| Formula | Space group | Functional | Remark | Energy of the cheapest swap of two unlike atoms [eV] |
|---|---|---|---|---|
| ordered MnCoGe0.25Si0.75 | Pm | r2SCAN | - | 0.00 |
| half-Heusler CoSbZr | - | r2SCAN | another defect is cheaper | 5.72 |